Calculated properties

Q: What does BLYP give for a thin (001)-oriented layer of tantalum monoboride (TaB) (approx. thickness 8 Å, Mo instead of the outermost Ta)?
A: The density of states within about 0.2 eV of the Fermi level is 0.575 states/eV per atom.

Task: estimate the PBEsol result for the iron cobalt oxide FeCoO2 (space group P4/mmm) (remark: not the ground state).
Answer: density of states within about 0.2 eV of the Fermi level 0.915 states/eV per atom, mean Fermi velocity 1.427 10⁵ m/s, shear modulus (Hill average) 15.95 GPa, Young's modulus (Hill average) 46.61 GPa, elastic constant C11 222.9 GPa and elastic constant C12 222.4 GPa

Task: estimate the PBE result for a (100) slab of D023 hafnium trialuminide (slab thickness = 7.9 Å).
Answer: density of states within about 0.2 eV of the Fermi level 0.495 states/eV per atom

Task: estimate the PBE result for the rhodium nickel arsenide RhNiAs (space group P4/nmm).
Answer: density of states within about 0.2 eV of the Fermi level 0.162 states/eV per atom

Q: What does r2SCAN give for the titanium vanadium carbide TiVC2 (space group R-3m)?
A: The density of states within about 0.2 eV of the Fermi level is 0.414 states/eV per atom and the mean Fermi velocity is 4.184 10⁵ m/s.

Q: What does PBEsol give for a (0001) slab of Ni-Sn compound Ni3Sn (space group P63/mmc) (slab thickness = 4.2 Å)?
A: The density of states within about 0.2 eV of the Fermi level is 1.412 states/eV per atom.

Q: What does PBE give for a (10-10) slab of 1T-nickel ditelluride (slab thickness = 6.7 Å) (remark: doubtful)?
A: The density of states within about 0.2 eV of the Fermi level is 0.462 states/eV per atom.

Task: estimate the LDA result for a (001) slab of D1a MoNi4 (slab thickness = 5.3 Å).
Answer: density of states within about 0.2 eV of the Fermi level 1.117 states/eV per atom

Q: What does PBEsol give for a (100) slab of magnesium copper tin antimonide Mg2Cu2SnSb (space group Pmn21) (slab thickness = 6.5 Å)?
A: The density of states within about 0.2 eV of the Fermi level is 0.529 states/eV per atom.

Q: What does revPBE give for a (110) slab of iron (Fe) (space group Fm-3m) (slab thickness = 10.8 Å) (remark: doubtful)?
A: The density of states within about 0.2 eV of the Fermi level is 1.792 states/eV per atom.

Task: estimate the AM05 result for HfTi2N3 (space group Immm).
Answer: density of states within about 0.2 eV of the Fermi level 0.421 states/eV per atom

Task: estimate the PBE result for a (010) slab of Nb-W-Mo compound NbW2Mo3 (space group Amm2) (slab thickness = 4.5 Å).
Answer: density of states within about 0.2 eV of the Fermi level 1.183 states/eV per atom